Calculated properties

* ScIrPtIn in I-4m2: DFT (r2SCAN) interband part of Im ε(ω) at a photon energy of 3 eV 12, interband part of Im ε(ω) at a photon energy of 5 eV 12
* Sc5RhZn4 in P4/mmm: DFT (r2SCAN) interband part of Im ε(ω) at a photon energy of 3 eV 10, interband part of Im ε(ω) at a photon energy of 5 eV 9.2
* cubic perovskite BaGeO3 in Pm-3m: DFT (r2SCAN) interband part of Im ε(ω) at a photon energy of 3 eV 0.91, interband part of Im ε(ω) at a photon energy of 5 eV 0.90
* Ba4SrAu5 in P4/mmm: DFT (r2SCAN) interband part of Im ε(ω) at a photon energy of 0.5 eV 18, interband part of Im ε(ω) at a photon energy of 0.75 eV 6.4, interband part of Im ε(ω) at a photon energy of 1 eV 6.0, interband part of Im ε(ω) at a photon energy of 1.25 eV 5.7, interband part of Im ε(ω) at a photon energy of 1.5 eV 6.2, interband part of Im ε(ω) at a photon energy of 2 eV 5.4